DFT results

OFR2 run on Lu4NO3 (space group Pm-3m), on the lattice of Sc4NO3 finished: density of states N(E) averaged over approximately E_F ± 0.2 eV = 0.218 states/eV per atom
PET-OMAD-S (machine-learned potential) run on tetragonal Y₂CuAl (space group P4/mmm, No. 123) finished: C44 = 46.58 GPa, Poisson's ratio (Voigt–Reuss–Hill average) = 0.276, longitudinal sound velocity v_l (polycrystalline) = 4.608 km/s, transverse acoustic velocity v_T in polycrystalline form = 2.565 km/s, Debye temperature from elastic constants = 305.9 K
DFT-HSE06 run on rhombohedral Zr₂VIn₃ (space group R-3m, No. 166), in the Zr₂VAl₃ lattice finished: magnetic moment per atom = 0.29 μB per atom
DFT-PBEsol run on orthorhombic LiCuZn₂ (space group Immm, No. 71) finished: density of states N(E) averaged over approximately E_F ± 0.4 eV = 0.260 states/eV per atom, Voigt–Reuss–Hill shear modulus = 37.49 GPa, Young's modulus (Voigt–Reuss–Hill average) = 98.62 GPa, highest zone-center phonon frequency of the computed cell = 425.8 cm^-1, Poisson's ratio (Voigt–Reuss–Hill average) = 0.315, longitudinal sound velocity v_l (polycrystalline) = 4.572 km/s
DD-r2SCANH run on cubic Sn₆SiO₈ (space group F-43m, No. 216) finished: calculated energy band gap = 2.73 eV
DFT (LDA) run on tetragonal AlTlSb₂ (space group I-42d, No. 122) finished: ΔH_f = -0.02 eV/atom
DFT-r2SCAN run on rhombohedral LaInTe₂ (space group R3m, No. 160), uniaxial strain ε = +1% along [11-20] finished: total energy per atom referenced to zero strain = 0.370 meV atom⁻¹, axial stress under uniaxial loading (tensile positive) = 0.308 GPa
PET-OMat-S (machine-learned potential) run on rhombohedral Ga₂Al₂P₃N (space group R3m, No. 160) finished: Voigt–Reuss–Hill shear modulus = 47.52 GPa, Young's modulus (Voigt–Reuss–Hill average) = 120.9 GPa, C11 = 150.1 GPa, C12 = 59.33 GPa, C13 = 45.16 GPa, C33 = 199.0 GPa
PET-OMAD-S (machine-learned potential) run on tetragonal CuAl₂Se₄ (space group I-42m, No. 121) finished: frequency of the lowest Γ-point optical mode (negative values denote imaginary frequencies) = 57.90 cm^-1
PET-OMat-S (machine-learned potential) run on Cd5SeTe4 (space group R3m) finished: Voigt–Reuss–Hill shear modulus = 13.53 GPa, Young's modulus (Voigt–Reuss–Hill average) = 36.08 GPa, C11 = 57.80 GPa, C12 = 26.87 GPa, C13 = 23.21 GPa, C33 = 62.19 GPa
DFT-PBEsol run on TiPd2Sn (space group P4/mmm) finished: cell volume per atom = 16.7 Å³/atom
DFT-HSE06 run on monoclinic ordered Cd₀.₂₅Hg₀.₅Zn₀.₂₅S (space group Cm, No. 8), uniaxial strain ε = -0.5% along [100] finished: unit-cell edge length a = 13.52 angstrom, b-axis lattice constant = 4.083 angstrom, lattice parameter c = 7.103 angstrom, density = 6.075 g/cm^3, mean nearest-neighbour distance = 2.451 angstrom, minimum first-shell coordination distance d_min of Cd = 2.521 angstrom